orthorhombic Pd2B (Pnnm, #58), cadmium at the palladium position (Cd_Pd), 1 out of 16 | HSE06 | density of states within about 0.4 eV of the Fermi energy 0.196 states/eV per atom